Simulation summary

SCAN+rVV10 run on ScPd2In2 (P-3m1, no. 164) finished: mean atomic volume = 19.5 Å3/atom
PBEsol+D3 run on 2H-AlP, at 2 GPa finished: mean atomic volume = 20.0 Å3/atom
MACE-MPA-0 (machine-learned potential) run on Al5N2P2As (Imm2, no. 44) (remark: doubtful: it relaxed to a cell whose proportions differ from the given one's by over 8%) finished: mean atomic volume = 16.4 Å3/atom
MACE-MPA-0 (machine-learned potential) run on zinc-blende BeTe, +1.5% uniaxial strain along [001] finished: mean atomic volume = 23.3 Å3/atom